Calculated properties

Compound	Space group	Case	Theory	S (900 K, doping 1e+18 cm⁻³) [uV/K]	S (900 K, doping 1e+19 cm⁻³) [uV/K]	S (900 K, doping 1e+20 cm⁻³) [uV/K]	S (900 K, doping 1e+21 cm⁻³) [uV/K]
Ba3Ta2S8	P2/m	electrons	HSE06 + SOC	-553	-356	-170	-24